Calculated properties

Mg on Si's site next to a vacancy of C in 4H-SiC (space group P63mc) (4H polytype, charge -1, Cs symmetry) was studied in PBEsol at r2SCAN's lattice, where its average distance between the defect Mg atom and 3 neighboring C atoms equals 2.104 angstrom.
Within PBEsol ΔSCF on r2SCAN geometries, Cd on Ga's site next to a vacancy of P in zinc-blende GaP (space group F-43m) (charge -2, atom: Cd with 3 P at 2.59 to 2.74 Å and 3 Ga at 2.74 to 3.19 Å, part of the defect) (remark: such values missed their lab check, which had only other elements; one k-point can split like atoms by about 0.3 eV) is found to have a Cd 3d core-level binding energy shift relative to substitutional Cd on the Ga site in charge state -1 of -0.12 eV.
Within r2SCAN on HSE06 geometries, the complex formed by Ga-site In and Ga-site Ca (In_Ga–Ca_Ga) in wurtzite GaN (space group P6₃mc) (charge 0, spin 1/2, about C1 symmetry, nucleus: Ca with 4 N at 2.20 to 2.26 Å, part of the defect, 2.26 Å from the atom with the most spin) is found to have a ⁴³Ca nuclear quadrupole coupling constant of -2.89 MHz and a site spin magnetisation (Voronoi-cell integration) of 0.037 electrons.
The reaction N-Zr(NEtMe)3* + NH3 → N-Zr(NH2)(NEtMe)2* + HNEtMe (co-reactant's ligand exchange; following N-H* + Zr(NEtMe)4 → N-Zr(NEtMe)3* + HNEtMe; the grafted Zr is bonded to one NH and one NH2 of the surface) on β-phase Si₃N₄(0001) with surface group densities of 6.0 nm⁻² (NH₂) and 6.0 nm⁻² (NH) (surface supercell of 1.50 nm²) was studied in transition-state theory on HSE06-D3(BJ)//r2SCAN+rVV10 (remark: r2SCAN+rVV10 missed its lab check on barriers), where its log10 of the gas-surface reaction rate in s⁻¹ per free site at a reactant gas pressure of 1 Torr and 100 °C equals 0.0, its log10 of the gas-surface reaction rate in s⁻¹ per free site at a reactant gas pressure of 1 Torr and 200 °C equals 0.6, its log10 of the gas-surface reaction rate in s⁻¹ per free site at a reactant gas pressure of 1 Torr and 300 °C equals 0.9, its log10 of the gas-surface reaction rate in s⁻¹ per free site at a reactant gas pressure of 1 Torr and 400 °C equals 1.2, its log10(k/s⁻¹) from the adsorbed state at 100 °C equals 2.1 and its log10(k/s⁻¹) from the adsorbed state at 200 °C equals 4.4.
Within r2SCAN with semicore states, a Ga atom (bonded to 4 O at 1.86 to 1.90 Å) in non-crystalline In–Ga–Zn oxide with [In]:[Ga]:[Zn] = 1:4:1 (quenched sample no. 5, free of defects) (remark: such values missed their lab check; a learned potential made the glass; the sign means little, as η is near 1) is found to have a gallium-71 quadrupolar coupling C_Q of 19.6 MHz.
The nearest metal to an H on metal at an O vacancy holding one H (charge -1; with two electrons trapped on metals) in amorphous In-Zn oxide (In:Zn = 2:1) was studied in HSE06 ΔSCF on r2SCAN geometries (remark: not checked against measurements; a learned potential made the glass; without the cell's charged background, about 0.2 eV higher per unit of positive charge; most sites may ionize in a larger cell; some sites aren't minima in HSE06; some sites include a lasting rearrangement of the glass; most sites are probably less stable than at charge +1), where its mean In 3d core-level binding-energy shift over 12 In sites (relative to the In mean in the defect-free film) equals 0.01 eV, its lowest In 3d binding energy shift among 12 In sites with respect to the In average in the defect-free film equals -0.27 eV, its In 3d core-level binding energy shift relative to the In average in the defect-free film (maximum over 12 sites where the atom is In) equals 0.38 eV, its site-averaged indium 3d core-electron binding energy shift (ΔCEBE) for the 7 sites bonded to 4 oxygen and 1 hydrogen atoms, relative to the indium mean in the defect-free film equals 0.06 eV, its site-averaged indium 3d core-electron binding energy shift (ΔCEBE) for the 4 sites bonded to 5 oxygen and 1 hydrogen atoms, relative to the indium mean in the defect-free film equals -0.03 eV and its mean Zn 2p core-level binding-energy shift over 8 Zn sites (relative to the Zn mean in the defect-free film) equals 0.22 eV.
CH₂OH on Rh(211) in the presence of preadsorbed EtCp (1.7 ligands/nm²) (A = 1.78 nm²) was studied in rev-vdW-DF2, where its shortest C–Rh bond length between adsorbate and surface equals 2.04 angstrom, its shortest O–Rh bond length between adsorbate and surface equals 2.26 angstrom, its length of the C–H bond in the adsorbed state equals 1.10 angstrom, its length of the C–O bond in the adsorbed state equals 1.45 angstrom and its length of the O–H bond in the adsorbed state equals 0.99 angstrom.
Within r2SCAN+rVV10, FE Hf₀.₅Zr₀.₅O₂(111) (Pca2_1) between (111)-oriented rhodium plates with no voltage across them (6 cation planes thick, ordered alloy, fcc Rh strained to fit the film, abrupt single-domain model, polarization counted from cubic fluorite, with 1 O removed for each outermost cation at its top interface, polarized away from the top interface) (remark: the same calculation in HSE06 missed its lab check) is found to have an electron barrier height for polarization directed away from the interface of 1.65 eV, an electron Schottky barrier height with polarization pointing toward the interface of 2.10 eV, a hole Schottky barrier height with polarization pointing away from the interface of 2.94 eV and a hole barrier height for polarization directed toward the interface of 2.48 eV.
The reaction HF(g) → HF(surface, split or whole) on (001) surface of anatase TiO₂, initially clean, following adsorption of 10.9 HF nm⁻² (cell area 1.28 nm²) was studied in rev-vdW-DF2//r2SCAN+rVV10 (remark: not checked against measurements; a rebuilt layer, which a real surface needn't reach; the starting surface has a lower form), where its ΔE_r averaged over coverage from 0 to this value equals -1.30 eV and its average ΔE of reaction over the coverage range from 7.0 per nm² to the present coverage equals -0.99 eV.
Within harmonic transition-state theory on RPBE//rev-vdW-DF2, the elementary step HCOOH* → HCOO* + H* on O-covered Ru(10-15) with 8.9 preadsorbed O atoms per nm² (A = 1.35 nm²) (remark: the layer rearranges into a higher form than its reference, and a lower one may exist; the search may have missed a lower arrangement of the layer) is found to have a log10 of the rate constant of the forward reaction in s⁻¹ at 200 °C of 4.2, a log10 of the rate constant of the forward reaction in s⁻¹ at 300 °C of 5.8, a log10 of the rate constant of the forward reaction in s⁻¹ at 400 °C of 6.9 and a lg(k_rev/s⁻¹) at 300 °C, site-normalised, unit coverages of 6.2.
The reaction Y-O-H* + ZrCl4 → Y-O-ZrCl3* + HCl (next cycle's ligand exchange; following O-H* + YCp3 → O-Y(C5H5)2* + CpH and then O-Y(C5H5)2* + H2O → O-Y(C5H5)(OH)* + CpH and then O-Y(C5H5)(OH)* + H2O → O-Y(OH)2* + CpH; the grafted Y is bonded to three O and one OH of the surface) on α-cristobalite SiO2(101) with 4.9 single silanols per nm² (1.63 nm² cell) was studied in r2SCAN+rVV10 (remark: a surface group had already gained or lost an atom, unlike in the equation; the starting fragment isn't quite the equation's), where its ε_HOMO of the product slab relative to the vacuum level after removal of any volatile product equals -7.70 eV, its slab LUMO energy relative to vacuum after the reaction step (any gaseous product removed) equals -2.79 eV and its outward dipole of the supercell after the reaction and removal of any gaseous by-product, minus that of the pre-reaction surface equals -0.65 e Å.
Within DFT-r2SCAN, an In atom (bonded to 5 O; 2.82 Å from the defect) at an O vacancy (charge +2; the missing O was bonded to 4 In; nearest metals In at 2.3 Å, In at 2.4 Å, In at 2.5 Å, In at 2.8 Å and In at 3.0 Å) in amorphous ternary oxide containing indium and gallium in a mole ratio of 2 to 1 (remark: such values missed their lab check, which had only other elements; a learned potential made the glass) is found to have a ¹¹⁵In NMR quadrupolar coupling parameter C_Q of 314 MHz and a quadrupolar asymmetry of 0.75.
RuCl₂(CO)₃(ads) on RuAl(100) (Al-term., 1.9 CH₃CH(CH₂)CH₃/nm² preadsorbed) (A = 1.07 nm²) was studied in RPBE//rev-vdW-DF2 (remark: the same calculation in rev-vdW-DF2 missed its lab check on clean surfaces; it may split as it lands; an adsorbed state may be short-lived), where its change in E_ads with respect to the pristine surface (positive = less strongly bound) equals 0.49 eV.
An ordered monolayer of the alkene C10H20 (C-H* + R-CH=CH2 → C-CH2CH2R*, R = octyl) on diamond(111) surface whose top C atoms each carry one H was studied in BEEF-vdW on rev-vdW-DF2 geometries (remark: not checked against measurements; a small difference, which magnifies errors), where its reaction energy ΔE_r per molecule inserted into the monolayer (from 3.65 to 4.56 molecules/nm², negative if downhill) equals -0.5 eV and its reaction energy ΔE_r per molecule inserted into the monolayer (from 4.56 to 5.21 molecules/nm², negative if downhill) equals -0.6 eV.
the gas-phase reaction Hf(CH3CH(CH3)O)4 + SiH3NHSiH3 → Hf(CH3CH(CH3)O)3(N(SiH3)2) + CH3CH(CH3)OH (second reactant: a molecular model of an imide bridge; surface modeled: silicon nitride) was studied in r2SCAN-D4//ωB97X-D3(BJ) (remark: not checked against measurements; the saddle lies below the separated products), where its singlet TS enthalpy relative to isolated reactants (T = 298 K) equals -7.0 kJ mol⁻¹.
Within r2SCAN ΔSCF on r2SCAN+rVV10 geometries, a Cl atom (bonded to Hf; accepting an H bond from O) of intact adsorbed HfCl4 on hydroxylated (0001) surface of hexagonal La₂O₃ with 10.0 OH groups per nm² (adsorbate coverage of 0.83 per nm²) (remark: its lab check passed, but had no case like this; one of several forms of this termination; the surface is metastable, as it has a lower form; a bond of the surface opens; a little less sure, as it converged slowly) is found to have a Cl 2p3/2 BE (vs. E_vac of the adsorbate-free surface, one-point calibration to experiment) of 202.28 eV.
Within ωB97M-V/C-PCM//B3LYP-D4, the aqueous cleavage of the Ga-O bond of Ga(OH)2(H2O)-OSn(OH)3 (a cluster model of an oxide of In, Ga, Zn or Sn, such as IGZO or ITO) by H2O2 (keeping its O-O bond) (explicit solvation by 3 further H2O, 1 mol dm⁻³ etchant, mechanism in which the metal first coordinates the new ligand) (remark: this method missed its lab check; includes the metal's uptake of water; the metal may hold too few waters; forms with a further bridge, which can be much lower, were left out) is found to have a free energy of the pre-reaction complex with respect to the isolated reactants at 25 °C of -77.9 kJ mol⁻¹, a G_rel of the Ga–O bond-forming, H-transfer transition state TS1 (25 °C, zero at separated reactants) of -54.5 kJ mol⁻¹, a ΔG of TS2 vs. separated reactants (Ga–O cleavage, 25 °C) of -23.9 kJ mol⁻¹ and a ΔG of the product complex vs. separated reactants (25 °C) of -48.5 kJ mol⁻¹.
Within DFT-r2SCAN, a Ga atom (neighbours O at 1.84, 1.85 and 1.91 Å; H at 1.57 Å; nearest metal Zn at 2.96 Å; 1.57 Å from the defect) at interstitial H (charge -1; as H on metal; nearest metals Ga at 1.6 Å, Ga at 2.7 Å, Zn at 2.8 Å, Zn at 3.0 Å and Ga at 3.0 Å) in amorphous ternary oxide containing gallium and zinc in a mole ratio of 2 to 1 (remark: not checked against measurements; a learned potential made the glass; usually not the lowest form at this charge; includes a lasting rearrangement of the glass; without the cell's charged background, about 0.2 eV higher per unit of positive charge; with the core hole its sign may differ) is found to have an initial-state Ga 1s core-level shift (CLS) from the mean Ga binding energy in the defect-free film of -0.31 eV and an initial-state chemical shift of the Ga 1s XPS binding energy from the same atom's defect-free value of -0.23 eV.
Within rev-vdW-DF2, an extra Al atom on the surface of free-standing puckered monolayer SnS (remark: a further charge may be stable) is found to have a preferred charge state when the Fermi level lies at the middle of the band gap of 1 e.
Within PBEsol on HSE06 geometries, the complex formed by a substitutional C impurity and a substitutional Bi impurity (C_Ge–Bi_Ge) in Ge-I (at the measured lattice, charge 0, spin 1/2, about C3v symmetry, nucleus: Ge with 4 Ge at 2.45 Å, 8.37 Å from the atom with the most spin, mean of 3 alike) (remark: the isotropic part lacks core polarization) is found to have a ⁷³Ge Fermi contact hyperfine interaction of -12.5 MHz and a ⁷³Ge axial hyperfine parameter b (defined by A∥ = a + 2b) of -0.45 MHz.
C_O with added H near the a-Al₂O₃/a-InGa₃Zn₂O₈ interface (distance from interface 1 into the amorphous InGa₃Zn₂O₈: 1.0 Å) was studied in HISS (remark: one site in one model; one charge is only metastable; the glass itself may hold the carrier; the passivant doesn't stay bonded at the defect; a nearby site is lower; a lower state of another sort isn't counted; includes a wider rearrangement of the stack; an unsure charge correction; its depth differs with its charge; the same calculation in HSE06 missed its lab check), where its (+5/+4) charge transition level above the VBM of amorphous InGa₃Zn₂O₈ equals 4.57 eV.
The complex formed by Ga-site Zn and Ga-site Li (Zn_Ga–Li_Ga) in beta-Ga₂O₃ (space group C2/m) (charge 0, spin 1/2, on the Ga site with 4 O at a mean 1.84 Å and the Ga site with 4 O at a mean 1.84 Å, about C1 symmetry, nucleus: Ga with 6 O at 1.96 to 2.09 Å, 3.28 Å from the atom with the most spin) was studied in DFT-HSE06 (remark: the isotropic part lacks core polarization), where its A_iso(⁶⁹Ga) equals -30.2 MHz and its ⁶⁹Ga anisotropic hyperfine parameter b (A∥ = a + 2b) equals -0.29 MHz.
Within HISS, near-interface H interstitial in Al₂O₃/Ge(001) (2.2 Å into the Ge from interface 2, the lower (001) face of Ge against Al2O3, bonded to 1 O at charge +1, bonded to 1 Ge at charge -1) (remark: one site in one model; shallow levels aren't counted; its depth differs with its charge) is found to have a stable charge q for E_V ≤ E_F ≤ E_C of Ge of 1 e.
Li substituting for Al at the 180° domain wall on (10-10) in wurtzite AlN (zigzag inversion domain boundary (IDB*), charge state q = -2, one defect per 185 Å² of wall) was studied in r2SCAN on r2SCAN+rVV10 geometries (remark: not checked against measurements; uncorrected for its images' field, which can attract the wall), where its binding energy between defect and domain wall, E_b > 0 for attraction equals 0.259 eV and its unsigned energy difference of the defect between the two domains equals 0.000 eV.